Crystal; Space group; Case; Method; Remark; Result; lab value
Y2ScAlO6; R3; -; HSE06+D3(BJ); -; calculated band gap 6.47 eV; -
RbKSe3; P1; As substitutional on Se (site 2 of 4), 1 of 18 replaced; PBEsol; -; "lattice constant a 6.582 Å; lattice constant b 6.532 Å; lattice constant c 7.617 Å; mean distance from the doped site to its nearest neighbour 2.408 Å; change in volume per atom 1.296 %"; -
NbRu2Al; Fm-3m; neutral antisite Nb on the Al sublattice, 32 atoms per supercell, pure elements as reference; PBE; -; defect formation energy 1.88 eV; -
In2Ga2Se3Te; P3m1; Ge substituting for Ga (site 1 of 2), 12.5% Ge; LDA; doubtful; "net spin moment of the cell 0.001 μB; largest spin moment on one atom 0.000 μB"; -
Zr3WRu2Si3; Amm2; -; PBE; -; volume 16.3 Å³/atom; -
PbZnTe2; P63mc; sheet, 3 layers; r2SCAN+D3(BJ); -; calculated smallest direct gap 1.284 eV; -
VMoPt4; C2/m; (100) face, slab thickness = 8.4 Å; PBE; -; surface energy 2.23 J/m2; -
zinc-blende GaAs; F-43m; (110) surface, 4.0 Å film; HSE06@PBE; -; calculated smallest direct gap 2.475 eV; bulk GaAs (zincblende, F-43m): band gap = 1.43 eV